First-principles data

At the DFT-r2SCAN level, ScIn3Ti2Zn2N2 (Fmmm) shows an In–neighbour distance averaged over the 2 closest atoms of 2.372 Å.